First-principles data

When a (100)-oriented surface of ScPd₂In₇ in #139 (thickness t = 6.8 Å) is calculated with DFT-LDA, the work function φ is 4.27 eV.
We ran HSE06 hybrid DFT on the (11-20) surface of RbScHgBr6 in P312 (10.6 Å film) and found that its surface energy is 0.09 J/m².
When the (110) surface of Mn3Fe4Co2Ni in Pmmm (8.0 Å film) is calculated with DFT (PBEsol) (remark: doubtful), the work function φ is 5.11 eV.
When a (100)-oriented surface of TlHF₂ in #140 (thickness t = 11.7 Å) is calculated with HSE06 hybrid DFT, the E_vac − E_CBM is 2.84 eV.
When a (110)-oriented surface of CaYAuSn in #216 (thickness t = 12.9 Å) is calculated with optB88-vdW, the density of electronic states g(E) within roughly 0.2 eV on either side of the Fermi level is 0.391 states/eV per atom.
We ran HSE06 hybrid DFT on a (010)-oriented surface of CdZn₃Se₂Te₂ in #8 (thickness t = 10.5 Å) and found that its surface energy is 0.23 J/m².
We ran r2SCAN meta-GGA on a gallium atom occupying a cadmium lattice site (next to 4 Se) in Cd₃Se₂Te in #157 (sublattice concentration 1/18) and found that its a-axis lattice constant is 7.690 Å, its c is 7.236 Å, its average distance from the dopant site to its 4 nearest neighbors is 2.570 Å and its relative variation of the volume per atom is -0.223 %.
We ran HSEsol on gamma-tellurium dioxide and found that its calculated width of the largest electronic gap close to E_F is 4.181 eV and its calculated E_gap (HOMO-LUMO) is 4.181 eV. When TeO2 (α, P41212) is measured, the optical gap is 3.75 eV.
We ran HSE06 hybrid DFT on a gallium atom occupying a tin lattice site in Hf₆MnSn₂ in #189 (sublattice concentration 1/6) and found that its density of electronic states g(E) within roughly 0.4 eV on either side of the Fermi level is 0.619 states/eV per atom.
We ran HSE06 hybrid DFT on the neutral tin self-interstitial in Ag₄GaSn in #12 (simulation box of 24 atoms) and found that its density of electronic states g(E) within roughly 0.4 eV on either side of the Fermi level is 0.240 states/eV per atom.
When a selenium atom occupying an oxygen lattice site in cubic double perovskite strontium aluminum tantalate (sublattice concentration 1/24) is calculated with r2SCAN meta-GGA, the calculated width of the largest electronic gap close to E_F is 3.632 eV and the calculated E_gap (HOMO-LUMO) is 3.632 eV.
We ran SevenNet-l3i5 (machine-learned potential) on a manganese atom occupying a copper lattice site in chalcopyrite copper indium diselenide (sublattice concentration 1/8) and found that its substitutional energy is -0.01 eV.